Simulation summary

alpha-quartz SiO$_{2}$ in P3$_{2}$21, complex formed by interstitial hydrogen and a hafnium dopant on a silicon site, charge 0, spin 1/2, about C1 symmetry, nucleus: Si with 4 O at 1.60 to 1.62 Å, 3.7 Å from the atom with the most spin
functional: r2SCAN on HSE06 geometries
remark: this charge is never the stable one
integrated spin magnetization in the atom's Voronoi volume: 0.003 electrons

Mn on the Al site at the Σ3 (111)[1-10] symmetric tilt grain boundary of CsCl-type RuAl, 6.49 solute atoms per nm²
functional: r2SCAN + Landauer transport
remark: this method missed its lab check on pure metals' clean boundaries; the solute hardly binds there; the solute's site lies off the boundary plane; what a magnetic solute adds depends strongly on the functional; may not be converged
specific resistance of the spin-up channel: 4.88 fΩ m²
spin-down specific resistance: 2.94 fΩ m²

gas-phase reaction ZnMe(SiCl3) → ZnMe + SiCl3
functional: CCSD(T)//PBE0-D3(BJ)
bond-breaking enthalpy at 298 K: 308.5 kJ/mol

bare W(110) surface, MoO2Cl2 adsorbed on a full inhibitor layer of 3-hexyne (bound by hexyne → C6H9* + ½ H2; 3.4 per nm²), 1.48 nm² cell
functional: r2SCAN+rVV10
minimum interatomic distance between Cl of the adsorbed molecule and H of the inhibitor layer: 2.88 Å
elevation of the precursor's Mo above the highest non-hydrogen atom of the undisturbed layer: 2.3 Å
adsorbate net charge from Bader analysis: -0.34 e

gas-phase ion-pair formation e⁻ + GeH2(OMe) → GeH2⁻ + OCH3⁺ (rearranged) + e⁻
functional: B2GP-PLYP-D3(BJ)//ωB97X-D3(BJ)
remark: not checked against measurements
thermochemical threshold at 0 K: 8.85 eV

C in Fd-3m, Ba on C's site
functional: HSE06
remark: not converged with the cell's size
ZPL energy for electron capture by the +1 charge state: 3.59 eV
Franck–Condon relaxation energy on electron trapping by the +1 charge state: 0.30 eV
⟨ħω⟩ (e⁻ capture, initial q = +1): 78 meV
HR factor S, lower limit (e⁻ capture, charge state +1): 3.8
classical energy barrier to non-radiative electron capture by the defect in charge state +1: 8.96 eV
emission peak energy for radiative electron capture in charge state +1: 3.29 eV

amorphous InGaZn$_{4}$O$_{7}$ with an amorphous Al$_{2}$O$_{3}$ overlayer, In atom (bonded to 5 O at 2.04 to 2.50 Å; 4.6 Å into the amorphous InGaZn4O7 from the interface) in a stack
functional: HSE06 ΔSCF
remark: atoms' shifts narrowly missed their lab check; one small model of the interface
ΔE$_{B}$(In 3d) referenced to the average line position inside the a-InGaZn$_{4}$O$_{7}$ layer: 0.46 eV

pristine Ru(0001), C atom (bonded to 3 H and C; C-C 1.52 Å; one of 2 alike) of intact adsorbed AlEt3, coverage 0.99 per nm²
functional: RPBE ΔSCF on r2SCAN+rVV10 geometries
remark: not checked against measurements; partly dissociated, with a bond stretched by over 18%
core-level C 1s binding-energy shift (relative to C bonded to 3 H and C in gaseous AlEt3, after adding the adsorbate-free surface's work function): -1.09 eV

vacuum-separated HfO$_{2}$ (001) slab containing 3 cation planes and constructed from the non-centrosymmetric orthorhombic structure (space group Pca2_1), polar axis c, with 2 H2O taken up on each face and 1 × (H⁺ taken off on the positive face and H⁺ added on the negative face) per 26 Å² cell
functional: r2SCAN+rVV10
remark: not checked against measurements; sensitive to the arrangement of H; the k-mesh can miss a band edge
IP of the P+ surface: 6.05 eV
ionisation potential at the negatively polarised face: 5.56 eV
E$_{ea}$ (positively polarised face): 1.13 eV
electron affinity χ of the negatively poled surface: 0.64 eV
calculated electronic band gap (counting any surface states): 4.92 eV

pristine Mo(110), N atom (bonded to H and 2 Si, and to Mo of the surface) of intact adsorbed SiMe3(NHSiMe3), coverage 0.89 per nm²
functional: r2SCAN on r2SCAN+rVV10 geometries
ground-state Bader charge of N: -1.93 e
atoms-in-molecules (AIM) charge on N with the core vacancy present and its charge counted: -1.60 e
change in adsorbate Bader electron population from the ground state to the core-hole state (overestimates electron transfer): 0.48

4H-SiC (P63mc) with Sn on 2.08% of the C sites (1.0×10²¹ cm⁻³), periodic array of neutral dopants, site beside 4 Si (hexagonal), at the undoped r2SCAN lattice, site symmetry 3m
functional: r2SCAN
remark: not checked against measurements; another form is close in energy, and other methods may prefer it
mean NN distance d$_{NN}$ of Sn: 2.279 Å
shortest Sn nearest-neighbor distance: 2.275 Å
longest bond distance from Sn to its first coordination shell: 2.290 Å
Sn off-center displacement: 0.01 Å
avg. NN bond length of the replaced host atom (undoped): 1.886 Å
mean linear eigenstrain of the cell: 0.803 %

amorphous InGaZnO4 (cooled at 3 K/ps), O atom (bonded to 2 In and 1 Ga; 3.74 Å from the defect) at interstitial H (charge +1; as a hydroxyl; nearest metals In at 2.3 Å, Zn at 2.4 Å, Zn at 2.4 Å, Ga at 2.7 Å and In at 2.8 Å)
functional: r2SCAN
remark: not checked against measurements; a learned potential made the glass; includes a lasting rearrangement of the glass; without the cell's charged background, about 0.2 eV higher per unit of positive charge; with the core hole its sign may differ
initial-state ΔBE(O 1s) vs. the O mean in the defect-free film: -0.49 eV
initial-state contribution to the O 1s binding energy shift, referenced to the same atom with no defect present: 0.15 eV